DFT results

According to HISS, a Si dangling bond (backed by three N) with added S near the interface of SiO2 on Si3N4 (6.8 Å into the amorphous Si3N4 from interface 1) (remark: one site in one model; a metastable level in HSE06; a lower structure may be missing; the passivant also bonds to other atoms; the passivant doesn't stay bonded at the defect; the defect moves or rebonds away from this site; its rebonding leaves an atom further out short of a bond; the same calculation in HSE06 missed its lab check) has a (+3/+2) charge transition level above the a-Si3N4 VBM of 1.41 eV.